Calculated properties

Compound  Symmetry  Case  Theory  Remark  Result
hexagonal close-packed Ru  -  +1.5% biaxial strain in the (0001) plane  r2SCAN  -  electronic density of states near the Fermi level (within about 0.2 eV) 0.772 states/eV per atom; average electron speed at the Fermi level 6.954 10⁵ m/s; strain-induced change in total energy 11.53 meV/atom; average in-plane stress (tensile positive) 9.302 GPa
BiGaNi2  Pmn2_1, No. 31  -0.75% uniaxial strain along [001]  PW91  -  electronic density of states near the Fermi level (within about 0.2 eV) 0.609 states/eV per atom
LaP2Y  P4/mmm, No. 123  -  LDA  -  electronic density of states near the Fermi level (within about 0.2 eV) 0.111 states/eV per atom; polycrystalline shear modulus in the Voigt-Reuss-Hill approximation 56.32 GPa; modulus of elasticity (Hill average) 139.4 GPa; second-order elastic constant C11 158.2 GPa; second-order elastic constant C12 79.14 GPa; second-order elastic constant C13 27.08 GPa
ClHg  I4_1/amd, No. 141  -  PBE  doubtful  electronic density of states near the Fermi level (within about 0.2 eV) 0.435 states/eV per atom
Hf3TiN4  C2/m  +1.5% biaxial strain in the (010) plane  PBEsol  -  electronic density of states near the Fermi level (within about 0.2 eV) 0.372 states/eV per atom
Ba2BiO6Sb  P4/mmm, No. 123  -  PBE  -  electronic density of states near the Fermi level (within about 0.2 eV) 0.149 states/eV per atom
Mn2Ni5Pt  Pmmm, No. 47  +2% uniaxial strain along [100], other dimensions held  PBE  -  electronic density of states near the Fermi level (within about 0.2 eV) 1.028 states/eV per atom; near-E_F spin polarization 10.21 %; largest local spin magnetic moment μ_spin 3.274 Bohr magnetons
CHfNZr  R3m, No. 160  -  rev-vdW-DF2  -  electronic density of states near the Fermi level (within about 0.2 eV) 0.237 states/eV per atom; average electron speed at the Fermi level 8.644 10⁵ m/s
S2SeSn2Te  P3m1, No. 156  -  optB88-vdW  -  electronic density of states near the Fermi level (within about 0.2 eV) 0.287 states/eV per atom
hexagonal GePd2  P-62m, No. 189  +1.5% biaxial strain in the (10-10) plane  WC  -  electronic density of states near the Fermi level (within about 0.2 eV) 0.240 states/eV per atom
Al5Ni  C2/m, No. 12  -4.5% uniaxial strain along [100], other dimensions held  PBE  -  electronic density of states near the Fermi level (within about 0.2 eV) 0.350 states/eV per atom; strain-induced change in total energy 16.89 meV/atom; σ_uniaxial (tensile > 0) -8.665 GPa
BaGe  Cmcm, No. 63  -  AM05  -  electronic density of states near the Fermi level (within about 0.2 eV) 0.341 states/eV per atom